DFT results

monoclinic NaNi2O4 (space group Pm); DFT (r2SCAN) (remark: the magnetic order is undecided); net magnetic moment: 0.14 μB per atom
monoclinic Lu4Nb3O12(AsO4) (space group C2); DFT (r2SCAN); net magnetic moment: 0.00 μB per atom
tetragonal Na2BeSiSe4 (space group I-42m); DFT (r2SCAN); net magnetic moment: 0.00 μB per atom
monoclinic RaTeI (space group C2/m); r2SCAN+rVV10; net magnetic moment: 0.00 μB per atom
rhombohedral Na3AlF6 (space group R-3); r2SCAN+rVV10; net magnetic moment: 0.00 μB per atom
AlB2-type YB2; r2SCAN+rVV10; net magnetic moment: 0.00 μB per atom
orthorhombic HfZrIr (space group Fmmm); r2SCAN+rVV10; net magnetic moment: 0.00 μB per atom
tetragonal Na2Zn2AsP (space group P4mm); DFT (r2SCAN); net magnetic moment: 0.00 μB per atom